Calculated properties

Calculations on hexagonal BaPtSb (space group P6̄m2) with r2SCAN, for the best-conducting or the mean polarisation yield a photon energy at which the interband ε_2 reaches 1 for the best-conducting or the mean polarization of 0.43 eV and a ħω_p of the lowest plasmon (most conductive polarisation or polarisation average) of 2.91 eV.